Task: estimate the RPBE//rev-vdW-DF2 result for the reaction SiH3F* → SiH2F* + H* on Si/Ti-terminated Ti5Si3(0001) (remark: the saddle has no imaginary mode on a rigid slab; its magnetic state may differ from rev-vdW-DF2's; the program warned about an electronic state; the barrier may be too low, as DFT didn't follow the whole path; it probably has a faster way to split; the saddle is mainly another motion than the bond's breaking).
Answer: apparent activation energy relative to the gas-phase reactant -1.19 eV

Q: What does DFT-r2SCAN give for monoclinic (P21/c) ZrO2 with Ca on 3.12% of the cation sites and Nb on 6.25% of the cation sites (stress-free, one quasi-random Zr29Nb2CaO64 cell)?
A: The average clamped static dielectric constant is 21.1, the lowest eigenvalue of the clamped static dielectric tensor is 16.9, the intermediate principal component of the static permittivity tensor (clamped) is 22.2 and the highest principal component of the static clamped-strain permittivity is 24.0.

Q: What does DD-PBE0 on HSE06 geometries give for C on N's site next to interstitial H in wurtzite AlN (P63mc) (charge -1, spin 1/2, about Cs symmetry, nucleus: Al with 4 N at 1.90 to 1.93 Å and 1 H at 2.10 Å, 2.1 Å from the atom with the most spin, mean of 2 alike) (remark: this charge is never the stable one)?
A: The aluminum-27 nuclear quadrupole coupling eQV_zz/h is 2.61 MHz and the site spin magnetisation (Voronoi-cell integration) is 0.017 electrons.

Q: What does DFT-PBEsol give for a foreign Mo atom on the (0001) crystal face of Ru (#194) (stepped (01-19), unreconstructed, step type: A (close-packed, square microfacet), step sequence: alternating A/B, avg. terrace width: 10.5 Å, Mo line density: 1 per 8.1 Å of step) (remark: not checked against measurements)?
A: The step binding energy (most stable step site vs. most stable terrace site, positive if the step is favored) is 0.16 eV, the change in step formation energy per unit length when Mo moves from a terrace site to a step site is -19 meV/Å, the log10 of the step-to-terrace site occupancy ratio (most stable site of each, dilute Boltzmann estimate at 25 °C) is 2.6, the log10 of the step-to-terrace site occupancy ratio (most stable site of each, dilute Boltzmann estimate at 200 °C) is 1.7 and the log10 of the step-to-terrace site occupancy ratio (most stable site of each, dilute Boltzmann estimate at 400 °C) is 1.2.

Q: What does scalar-relativistic MP2 give for a pair of neutral Si and Pt atoms in vacuum (most stable electronic state found, E = 0 for the dissociated atoms) (remark: not checked against measurements; lacks spin-orbit coupling, which matters here)?
A: The interaction energy ΔE_int at 0.9 Å is 195.8 eV, the interaction energy ΔE_int at 1 Å is 120.8 eV, the interaction energy ΔE_int at 1.1 Å is 73.64 eV, the interaction energy ΔE_int at 1.2 Å is 43.91 eV, the interaction energy ΔE_int at 1.3 Å is 24.89 eV and the interaction energy ΔE_int at 1.4 Å is 12.76 eV.

Q: What does DD-RSH-CAM give for interstitial Ru in hexagonal La2O3 (P-3m1) (remark: a lower state may be missing; this method missed its lab check on levels)?
A: The 300 K emission peak width (FWHM) for capture of a CBM electron by the +3 charge state is 0.61 eV.

Task: estimate the ωB97M-V//PBE0-D3(BJ) result for the gas-phase reaction HfCl3(OEt) → HfHCl3 + MeCHO (remark: not checked against measurements; the saddle lies below the separated products).
Answer: single-step barrier height in enthalpy at 298 K 209.1 kJ mol⁻¹, Gibbs free energy of activation at 298 K and 1 bar (one step) 210 kJ mol⁻¹, Gibbs free energy of activation at 500 K and 1 bar (one step) 209 kJ mol⁻¹ and Gibbs free energy of activation at 700 K and 1 bar (one step) 209 kJ mol⁻¹

Task: estimate the DD-r2SCAN result for a defect pair of substitutional Ge and substitutional O in C (#227) (minimum-energy configuration at every charge state).
Answer: ε(0/1−) − Ev 3.74 eV, ∂(ε(0/-1) − E_VBM)/∂P 10 meV/GPa and linear pressure coefficient of E_CBM − ε(0/-1) -5 meV/GPa

Q: What does DD-RSH-CAM give for a K interstitial defect in monoclinic HfO2 (remark: the carriers may be the host's own; a lower state may be missing; a further charge may be stable; this method missed its lab check)?
A: The highest stable defect charge state is 1 e and the lowest thermodynamically stable charge state is 0.00 e.

Task: estimate the HSE06 ΔSCF result for a Si atom (bonded to 4 O at 1.59 to 1.71 Å; 2.1 Å from the defect's centre; 1.6 Å into the amorphous SiO2 from the interface) at an O vacancy (charge +2; 0.3 Å into the amorphous HfO2 from the interface) in a stack of all-amorphous HfO2-on-SiO2 stack (remark: atoms' shifts narrowly missed their lab check; one small model of the interface; includes a wider rearrangement of the stack; atoms move off their sites; the frozen core made Si's shifts 12% too large in test molecules).
Answer: core-level shift (CLS) of Si 2p from its mean binding energy inside the pristine (defect-free) amorphous SiO2 1.58 eV

Task: estimate the r2SCAN ΔSCF on r2SCAN+rVV10 geometries result for a surface Ni atom (bonded to H and 4 Si, and to Si of the adsorbate; 0.1 Å above the adsorbate-free surface's top heavy atom) beside reacted trisilylamine (split into H7NSi3 (on Ni and Si), H (on Si) and H (on Ni)) on bare NiSi(010), in the setting Pnma, whose b is the shortest axis (coverage 0.89 per nm²) (remark: its lab check passed, but had no case like this; the thin slab distorts; the surface is metastable, as it has a lower form; other products may be lower).
Answer: Ni 2p3/2 binding energy shift relative to the substrate peak -0.50 eV, initial-state component of the Ni 2p3/2 binding energy shift with respect to the substrate line -0.44 eV and final-state contribution to the Ni 2p3/2 core-level shift relative to the substrate peak -0.06 eV

Task: estimate the r2SCAN on r2SCAN+rVV10 geometries result for the adsorbed product of the step O-H* + GaMe3 → O-GaMe2* + CH4 on ZnO(0001) (wurtzite, hydroxylated, 5.6 bridging OH/nm²) (adsorbed at a surface density of 0.92 × 10¹⁴ per cm²) (remark: the slab has an unscreened polarization field; the product may have lower forms).
Answer: adsorption-induced vacuum level shift ΔE_vac (relative to the surface without adsorbate) 1.14 eV

Q: What does DFT-HSE06 give for a defect pair of substitutional B and substitutional Ga in Si (minimum-energy configuration at every charge state) (remark: the spin is unsure)?
A: The change in defect formation energy at -1.5% volumetric strain under hydrostatic deformation, charge state 0 is -68 meV, the change in defect formation energy at +1.5% volumetric strain under hydrostatic deformation, charge state 0 is 54 meV, the formation energy relative to the unstrained crystal at +2% biaxial strain in the (001) plane, most stable orientation, defect charge 0 is 54 meV, the ΔE_form (-1% strain, uniaxial stress ∥ [110], q = 0, most stable orientation) is -55 meV and the ΔE_form (+1% strain, uniaxial stress ∥ [110], q = 0, most stable orientation) is 9 meV.

Q: What does r2SCAN + Boltzmann transport with a constant mean free path give for TaRuP (Pnma) (r2SCAN structure, axes b < a < c) (remark: this method missed its lab check; a component's sign depends on the scattering that is assumed; the bands' parts of the mean Hall coefficient nearly cancel, so unequal scattering could change even its sign; so anisotropic that a polycrystal's value can lie far from the mean)?
A: The ordinary low-field Hall coefficient RH for B ∥ a at 295 K (negative for electrons) is 11.2 ×10⁻¹⁰ m³/C, the ordinary Hall coefficient for B ∥ b and ωcτ ≪ 1 at 295 K (RH < 0 for electrons) is -3.96 ×10⁻¹⁰ m³/C, the low-field ordinary Hall coeff. (295 K, B ∥ c, n-type negative) is -8.63 ×10⁻¹⁰ m³/C and the ordinary RH at 295 K (low-field limit, directional average, negative if electron-like) is -0.472 ×10⁻¹⁰ m³/C.

Task: estimate the RPBE + Boltzmann transport with electron-phonon scattering result for rock-salt SnP (Fm-3m) (remark: the same calculation in r2SCAN missed its lab check).
Answer: ρph(295 K) 10.8 uOhm cm and electron mean free path λ at 295 K, from the ρλ product and the phonon-limited resistivity 8.70 nm

Q: What does r2SCAN+rVV10 give for perovskite SrTiO3 ((001) film clamped to the lattice of SrVO3, space group I4cm) (remark: not checked against measurements)?
A: The effective number of neighbours coordinating titanium is 5.8, the maximum atomic displacement of Ti relative to its ideal position is 0.11 Å and the maximum atomic displacement of O relative to its ideal position is 0.23 Å.

Q: What does scalar-relativistic MP2 give for an isolated pair of neutral Mg and Ni atoms (lowest electronic state found, relative to the separate atoms) (remark: not checked against measurements)?
A: The interaction energy ΔE_int at 0.15 Å is 11286.4 eV, the interaction energy ΔE_int at 0.2 Å is 6450.1 eV, the interaction energy ΔE_int at 0.25 Å is 4113.3 eV, the interaction energy ΔE_int at 0.3 Å is 2708.7 eV, the interaction energy ΔE_int at 0.35 Å is 1819.4 eV and the interaction energy ΔE_int at 0.4 Å is 1262.5 eV.

Q: What does rev-vdW-DF2 give for CCHCH2O(ads) on Pt(111)?
A: The Bader net charge Q_ads is -0.46 e, the work function change upon adsorption at one adsorbate per 1.29 nm² is -0.46 eV and the highest harmonic vibrational frequency of the adsorbate is 3018 cm^-1.

Task: estimate the ωB97M-V//ωB97X-D3(BJ) result for the gas-phase dissociative electron attachment e⁻ + MgEt2 → MgEt⁻ + C2H5 (remark: not checked against measurements).
Answer: 0 K thermochemical limit for the reaction 1.54 eV

Task: estimate the ωB97M-V/C-PCM//B3LYP-D4 with no outer waters result for the reaction of [Ni(H2O)6]²⁺ with C2H4NO2⁻ in water to give [Ni(C2H4NO2)(H2O)4]⁺ and 2 H2O (ligand, in any protonation state: acetohydroxamate) (remark: the same calculation in ωB97M-V/SMD missed its lab check; a structure keeps a stray imaginary mode).
Answer: decadic logarithm of the complexation constant at 25 °C 23.3

Q: What does ωB97X-D3(BJ) give for gaseous SnI3⁺ (singlet, cation of: tin triiodide)?
A: The zero-point energy is 0.058 eV.

Q: What does B2GP-PLYP-D3(BJ)//ωB97X-D3(BJ) give for the WCl3 + F⁺ + 2e⁻ channel in the electron ionization of gas-phase WFCl3 (remark: not checked against measurements)?
A: The 0 K thermochemical limit for the reaction is 22.47 eV.

Task: estimate the DFT-r2SCAN result for a vacancy of P next to interstitial H in zinc-blende InP (F-43m) (charge 0, atom: In with 3 P at 2.59 to 2.72 Å and 1 In at 3.07 Å, 2.2 Å from the defect) (remark: the vacancy's electrons may be shared out unevenly).
Answer: In Bader charge q (ground state) 0.58 e and shift in the QTAIM atomic charge of In from its value in the defect-free crystal -0.24 e

Q: What does ωB97X-D3(BJ) give for the initial complex formed between Pt(CH3)2 and H2O in the gas phase before the oxidative-addition step that yields PtH(CH3)2(OH) (multiplicity = 1)?
A: The entropy change from the isolated reactants at 298 K and 1 bar is -127.9 J/(mol K) and the Hirshfeld partial charge summed over the first reactant's atoms is -0.16 e.